Calculated properties

gaseous Mo(SiClF2)Cl4 was studied in ωB97M-V//ωB97X-D3(BJ), where its ground-state spin multiplicity equals 2.
Within ωB97M-V//ωB97X-D3(BJ), gaseous RhMeF (name: fluoro(methyl)rhodium) is found to have a ground-state spin multiplicity of 2.
gaseous RhCp(CO)(OH2)⁺ (cation of: aqua(carbonyl)(cyclopentadienyl)rhodium) was studied in ωB97M-V//ωB97X-D3(BJ), where its ground-state spin multiplicity equals 2.
Within ωB97M-V//ωB97X-D3(BJ), gaseous Si(NCO) (name: (isocyanato)silicon) is found to have a ground-state spin multiplicity of 2.
Within ωB97M-V//ωB97X-D3(BJ), gaseous CoCp(NH3) (name: ammine(cyclopentadienyl)cobalt) is found to have a ground-state spin multiplicity of 3.
gaseous CrOCl⁻ (anion of: chlorooxochromium) was studied in ωB97M-V//ωB97X-D3(BJ), where its ground-state spin multiplicity equals 5.
Within ωB97M-V//ωB97X-D3(BJ), gaseous O3 (name: ozone) (remark: spin-contaminated) is found to have a ground-state spin multiplicity of 1.
gaseous Sn(acac)2 (acac: acetylacetonato) was studied in ωB97M-V//PBE0-D3(BJ), where its ground-state spin multiplicity equals 1.
gaseous Ni(allyl)2⁻ (anion of: bis(allyl)nickel) was studied in ωB97M-V//ωB97X-D3(BJ), where its ground-state spin multiplicity equals 2.
gaseous Mo(CO)5(OH2)⁻ (in loosely held pieces, anion of: aquapentacarbonylmolybdenum) was studied in ωB97M-V//ωB97X-D3(BJ), where its ground-state spin multiplicity equals 2.
Within ωB97M-V//ωB97X-D3(BJ), gaseous RhCl(NH2) (name: amidochlororhodium) (remark: a ground state's spin is unsure) is found to have a ground-state spin multiplicity of 2.
gaseous Bi(NMe2)2⁻ (anion of: bis(dimethylamido)bismuth) was studied in ωB97M-V//ωB97X-D3(BJ), where its ground-state spin multiplicity equals 1.
gaseous MoO2Br was studied in ωB97M-V//ωB97X-D3(BJ), where its ground-state spin multiplicity equals 2.
Within ωB97M-V//ωB97X-D3(BJ), gaseous Mn(CO)4⁺ (cation of: tetracarbonylmanganese) (remark: a ground state's spin is unsure) is found to have a ground-state spin multiplicity of 5.
gaseous CrS2 (name: chromium disulfide) was studied in ωB97M-V//ωB97X-D3(BJ) (remark: spin-contaminated), where its ground-state spin multiplicity equals 3.
Within ωB97M-V//ωB97X-D3(BJ), gaseous SiF(OMe) (name: fluoro(methoxo)silicon) is found to have a ground-state spin multiplicity of 1.
Within ωB97M-V//ωB97X-D3(BJ), gaseous MoCl4(NCMe)2⁻ (anion of: bis(acetonitrile)tetrachloromolybdenum) is found to have a ground-state spin multiplicity of 4.
gaseous Ir(Me-amd)(CO)2 (Me-amd: N,N'-dimethylacetamidinate) was studied in ωB97M-V//PBE0-D3(BJ), where its ground-state spin multiplicity equals 1.
Within ωB97M-V//ωB97X-D3(BJ), gaseous RhI⁻ (anion of: rhodium monoiodide) is found to have a ground-state spin multiplicity of 2.
Within ωB97M-V//ωB97X-D3(BJ), gaseous NH2⁻ (anion of: amino radical) is found to have a ground-state spin multiplicity of 1.
Within ωB97M-V//ωB97X-D3(BJ), gaseous Y(iPr-fmd)2⁻ (anion of: bis(N,N'-diisopropylformamidinato)yttrium) (remark: a ground state's spin is unsure; more diffuse functions might bind the anion more; the ion is at best metastable) is found to have a ground-state spin multiplicity of 1.
gaseous RuOI⁺ (cation of: iodooxoruthenium) was studied in ωB97M-V//ωB97X-D3(BJ) (remark: a ground state's spin is unsure; spin-contaminated), where its ground-state spin multiplicity equals 1.
Within ωB97M-V//ωB97X-D3(BJ), gaseous Ru(acac)2(CO)2⁻ (anion of: bis(acetylacetonato)dicarbonylruthenium) is found to have a ground-state spin multiplicity of 2.
Within ωB97M-V//ωB97X-D3(BJ), gaseous AlCl(NMe3) (name: chloro(trimethylamine)aluminium) is found to have a ground-state spin multiplicity of 1.